First-principles data

ZnBiCsF6 (P-31c) was studied in HSE06 hybrid DFT, where its theoretical E_g equals 5.96 eV. Within HSE06 hybrid DFT, K2F3 (Imma) is found to have a theoretical E_g of 2.95 eV. ZrHfO4 (P4/nbm) was studied in HSE06 hybrid DFT, where its theoretical E_g equals 5.50 eV. Within HSE06 hybrid DFT, Rb3AcU2Te6 (C2/m) is found to have a theoretical E_g of 0.98 eV. NiRh4Ga5 (P4/mmm) was studied in r2SCAN meta-GGA, where its theoretical E_g equals 0.00 eV. SrCsSbBr6 (P312) was studied in HSE06 hybrid DFT, where its theoretical E_g equals 3.77 eV. Within HSE06 hybrid DFT, InNa5O4 (Pmmn) is found to have a theoretical E_g of 3.31 eV. Within r2SCAN meta-GGA, CuAsTeO6 (P-31c) is found to have a theoretical E_g of 0.00 eV. Within r²SCAN+U, ZnPuF6·3H2O (P-1) is found to have a theoretical E_g of 2.51 eV. Within HSE06 hybrid DFT, CoSnF4 (C2) is found to have a theoretical E_g of 4.19 eV. Within HSE06 hybrid DFT, In4SeS3 (Pmn2_1) is found to have a theoretical E_g of 1.49 eV. Within HSE06 hybrid DFT, Yb2PtB2O6 (P-1) is found to have a theoretical E_g of 1.65 eV.